The (11-23) surface of SmFe3(BO3)4 (R32) (ending in O (out of BO) over half a plane of B, Sm, half a plane of O, O, O, half a plane of Fe, BO, 2 O, half a plane of O and Fe and, on the other side, ending in half a plane of O over half a plane of Fe, B, 2 O, half a plane of O, O, half a plane of B, Fe, 2 O, 2 O, B (out of BO) and 2 Fe) was studied in r²SCAN+U, where its mean surface energy equals 1.03 J/m², its filled surface states above valence top equals 0.61 eV, its empty surface states below conduction bottom equals 0.48 eV and its mean tensile surface stress averaged over directions equals 1.0 N/m.

Within r²SCAN, GaRhZr (10-10) (P-62m, No. 189) (outermost layer Ga, subsurface Rh and, on the other side, outermost layer GaRhZr, subsurface Ga) is found to have a mean surface energy of 1.92 J/m² and a mean tensile surface stress averaged over directions of 1.5 N/m.

The (10-11) surface of CdInAsS (R3m) (ending in Cd over As and, on the other side, ending in S over In) was studied in r²SCAN+rVV10, where its mean surface energy equals 0.84 J/m² and its mean tensile surface stress averaged over directions equals -0.1 N/m.

Within r²SCAN, AuNdSb (0001) (P63/mmc, No. 194) (outermost layer Nd, subsurface Au and, on the other side, outermost layer Au, subsurface Sb) is found to have a mean surface energy of 1.12 J/m² and a mean tensile surface stress averaged over directions of 0.3 N/m.

Within r²SCAN, Fe4MnB2P (110) (I4/mcm, No. 140) (outermost layer half a plane of Fe, subsurface Mn2P2 and, on the other side, outermost layer half a plane of Fe, subsurface B) is found to have a mean surface energy of 2.28 J/m² and a mean tensile surface stress averaged over directions of 3.3 N/m.

Within r²SCAN, RhTi5Sb2 (110) (I4/mcm, No. 140) (outermost layer 2 Ti, subsurface Sb and, on the other side, outermost layer Ti2Sb2, subsurface 2 Ti) is found to have a mean surface energy of 1.44 J/m² and a mean tensile surface stress averaged over directions of 0.7 N/m.

Within r²SCAN+rVV10, the (110) surface of MgHg3Se4 (P-43m) (ending in Hg2Se2 over MgHgSe2 and, on the other side, ending in MgHgSe2 over Hg2Se2) is found to have a mean surface energy of 0.37 J/m² and a mean tensile surface stress averaged over directions of 0.3 N/m.

The (100) surface of Ta4Rh5 (I4/mmm) (ending in Ta2Rh over 2 Rh and, on the other side, ending in 2 Rh over Ta) was studied in r²SCAN, where its mean surface energy equals 2.67 J/m² and its mean tensile surface stress averaged over directions equals 1.6 N/m.

Y8SiTe4Se3 (0001) (R-3m, No. 166) (outermost layer half a plane of Te, subsurface 4 Y) was studied in r²SCAN+rVV10, where its mean surface energy equals 1.13 J/m² and its mean tensile surface stress averaged over directions equals 1.1 N/m.

Within r²SCAN, In4Pd5Ba2 (010) (Fmmm, No. 69) (outermost layer 2 In, subsurface 4 Pd and, on the other side, outermost layer Ba2Pd, subsurface 2 In) is found to have a mean surface energy of 0.81 J/m² and a mean tensile surface stress averaged over directions of 0.8 N/m.

CdCu2GeTe2Se2 (11-1) (C2, No. 5) (outermost layer CdTeSe, subsurface Ge and, on the other side, outermost layer CuTe, subsurface CuSe) was studied in r²SCAN+rVV10, where its mean surface energy equals 0.56 J/m² and its mean tensile surface stress averaged over directions equals 0.6 N/m.

Within r²SCAN, the (001) surface of LaRuGe3 (I4mm) (ending in 2 Ge over Ru and, on the other side, ending in Ge over La) is found to have a mean surface energy of 1.28 J/m² and a mean tensile surface stress averaged over directions of 0.2 N/m.

Within r²SCAN, the (001) surface of Y2Mo3Si4 (P21/c) (ending in Mo over Y and, on the other side, ending in Y over 2 Si) is found to have a mean surface energy of 2.19 J/m² and a mean tensile surface stress averaged over directions of 2.2 N/m.

Within r²SCAN, thulium nickel borocarbide (001) (I4/mmm, No. 139) (outermost layer TmC, subsurface B and, on the other side, outermost layer B, subsurface 2 Ni) is found to have a mean surface energy of 2.11 J/m² and a mean tensile surface stress averaged over directions of 0.5 N/m.

Within r²SCAN, RhRuMnTa (100) (F-43m, No. 216) (outermost layer RuRh, subsurface TaMn and, on the other side, outermost layer TaMn, subsurface RuRh) is found to have a mean surface energy of 2.94 J/m² and a mean tensile surface stress averaged over directions of 2.5 N/m.

Within r²SCAN, Cu2GdSi2 (001) (I4/mmm, No. 139) (outermost layer Gd, subsurface Si and, on the other side, outermost layer Si, subsurface 2 Cu) is found to have a mean surface energy of 1.99 J/m² and a mean tensile surface stress averaged over directions of -0.4 N/m.

Within r²SCAN+U, divanadium trioxide (110) (Iba2, No. 45) (outermost layer O, subsurface VO and, on the other side, outermost layer V, subsurface 3 O) is found to have a mean surface energy of 1.44 J/m² and a mean tensile surface stress averaged over directions of 1.3 N/m.

Rb2Mo3O12Se (0001) (P63, No. 173) (outermost layer Se, subsurface RbO3 and, on the other side, outermost layer Rb, subsurface 3 O) was studied in r²SCAN, where its mean surface energy equals 0.26 J/m², its filled surface states above valence top equals 0.19 eV and its mean tensile surface stress averaged over directions equals 0.1 N/m.

Within r²SCAN, MoZr5 (20-1) (C2/m, No. 12) (outermost layer Zr, subsurface Zr and Zr and, on the other side, outermost layer Zr, subsurface Mo) is found to have a mean surface energy of 1.81 J/m² and a mean tensile surface stress averaged over directions of 1.1 N/m.

Sn3In4O12 (-321) (P1, No. 1) (outermost layer In2Sn2O6, subsurface In2SnO5 and, on the other side, outermost layer O, subsurface In2SnO5) was studied in r²SCAN, where its mean surface energy equals 1.45 J/m² and its mean tensile surface stress averaged over directions equals 1.8 N/m.

Within r²SCAN+rVV10, Sn2Cd2Sb3As (110) (C2, No. 5) (outermost layer Sb, subsurface Cd and, on the other side, outermost layer Cd, subsurface As) is found to have a mean surface energy of 0.61 J/m² and a mean tensile surface stress averaged over directions of 1.0 N/m.

Within r²SCAN, IrSrP (111) (P213, No. 198) (outermost layer Sr, subsurface P and, on the other side, outermost layer Ir, subsurface 3 P) is found to have a mean surface energy of 1.31 J/m² and a mean tensile surface stress averaged over directions of 0.2 N/m.

Within r²SCAN+rVV10, anti-Ruddlesden-Popper Ba4Sb2O (101) (I4/mmm, No. 139) (outermost layer BaO, subsurface Ba and, on the other side, outermost layer Ba, subsurface Sb) is found to have a mean surface energy of 0.62 J/m² and a mean tensile surface stress averaged over directions of 0.3 N/m.

FeTa4P (001) (P4/mcc, No. 124) (outermost layer FeP, subsurface 4 Ta and, on the other side, outermost layer 4 Ta, subsurface FeP) was studied in r²SCAN, where its mean surface energy equals 2.53 J/m² and its mean tensile surface stress averaged over directions equals 2.9 N/m.

The (001) surface of CdSnSbAs (Cc) (ending in half a plane of SbAs over CdSn) was studied in r²SCAN+rVV10, where its mean surface energy equals 0.66 J/m² and its mean tensile surface stress averaged over directions equals 0.9 N/m.

Al8Mn4Tb (101) (I4/mmm, No. 139) (outermost layer Al, subsurface Al and Mn2Al2 and, on the other side, outermost layer TbMn2Al2, subsurface Al) was studied in r²SCAN, where its mean surface energy equals 1.64 J/m² and its mean tensile surface stress averaged over directions equals 0.1 N/m.

SnPd5P (001) (P4/mmm, No. 123) (outermost layer 2 Pd, subsurface P and, on the other side, outermost layer PdSn, subsurface 2 Pd) was studied in r²SCAN, where its mean surface energy equals 1.29 J/m² and its mean tensile surface stress averaged over directions equals 2.1 N/m.

Au3PdY4 (001) (Pmm2, No. 25) (outermost layer Y, subsurface Au and, on the other side, outermost layer Y, subsurface Pd) was studied in r²SCAN, where its mean surface energy equals 1.08 J/m² and its mean tensile surface stress averaged over directions equals 1.1 N/m.

V6BaO11 (0001) (P63/mmc, No. 194) (outermost layer BaVO3, subsurface V and, on the other side, outermost layer V, subsurface O) was studied in r²SCAN, where its mean surface energy equals 0.87 J/m² and its mean tensile surface stress averaged over directions equals 0.1 N/m.

γ′-PdFe3N (111) (outermost layer N, subsurface Fe3Pd and, on the other side, outermost layer Fe3Pd, subsurface N) was studied in r²SCAN, where its mean surface energy equals 1.98 J/m² and its mean tensile surface stress averaged over directions equals 1.9 N/m.

Zn6La2Ge3 (11-21) (P-62m, No. 189) (outermost layer Zn, subsurface Ge and, on the other side, outermost layer 4 Zn, subsurface Zn) was studied in r²SCAN, where its mean surface energy equals 0.98 J/m² and its mean tensile surface stress averaged over directions equals 0.9 N/m.

Ga3Ca5 (001) (I4/mcm, No. 140) (outermost layer Ga, subsurface 2 Ca and, on the other side, outermost layer 2 Ca, subsurface CaGa2) was studied in r²SCAN, where its mean surface energy equals 0.69 J/m² and its mean tensile surface stress averaged over directions equals -0.8 N/m.